## Rb2LiRhBr6 in P-3m1, (10-10)-oriented surface, 6.3 Å film
TM results
remark: doubtful: it includes the strain energy of another functional's geometry
surface energy: 0.14 J/m2

## IrIn2 in Fm-3m, (110)-oriented surface, 11.2 Å film
HSE06 results
remark: doubtful: it includes the strain energy of another functional's geometry
surface energy: 1.07 J/m2

## Cs2Cd2SPo2 in C2/m, (010)-oriented surface, 7.1 Å film
BLYP results
remark: doubtful: it includes the strain energy of another functional's geometry
surface energy: 0.22 J/m2

## W3Si4 in I4/mmm, (100)-oriented surface, 4.8 Å film
r2SCAN+SOC results
surface energy: 2.93 J/m2

## Ti4NbGa3 in I4/mcm, (101)-oriented surface, 6.7 Å film
SevenNet-0 (machine-learned potential) results
surface energy: 1.69 J/m2

## HfRhNiZn in I-4m2, (100)-oriented surface, 4.0 Å film
r2SCAN results
surface energy: 2.01 J/m2

## Pt2Au in I4/mmm, (110) surface, 5.9 Å film
r2SCAN+SOC results
remark: doubtful: it includes the strain energy of another functional's geometry
surface energy: 1.78 J/m2

## Nb2V2C3 in C2/m, (001)-oriented surface, 10.0 Å film
SOGGA results
remark: doubtful: it includes the strain energy of another functional's geometry
surface energy: 2.61 J/m2

## BaCaCdAsBi in Cmc21, (100)-oriented surface, 6.8 Å film
r2SCAN results
surface energy: 0.70 J/m2

## MoRh2Zn in P4/mmm, (110)-oriented surface, 5.9 Å film
LDA results
remark: doubtful: it includes the strain energy of another functional's geometry
surface energy: 2.80 J/m2

## Ti3Nb2Ru5 in P4/mmm, (101)-oriented surface, 12.0 Å film
PET-OMat-S (machine-learned potential) results
surface energy: 2.55 J/m2

## CsYbI3 in Pnma, (001)-oriented surface, 12.5 Å film
r2SCAN results
surface energy: 0.20 J/m2

## alpha-cristobalite BeF2 in P41212, (001)-oriented surface, 8.3 Å film
r2SCAN results
surface energy: 0.84 J/m2

## MgNi2Al in Fm-3m, (110)-oriented surface, 6.2 Å film
PBEsol results
surface energy: 1.57 J/m2

## Sc3BiTe2 in Immm, (001)-oriented surface, 6.2 Å film
HSE06 results
remark: doubtful: it includes the strain energy of another functional's geometry
surface energy: 0.70 J/m2

## SrMgSe2 in R-3m, (10-10)-oriented surface, 9.5 Å film
PBEsol+D3 results
remark: doubtful: the cells may differ in a second way, such as a distortion that only some of them made, so their differences needn't come from the stated change
surface energy: 1.08 J/m2